Computed values

r2SCAN meta-GGA run on kyawthuite (BiSbO4) [C2/c] finished: electronic permittivity by r2SCAN = 4.95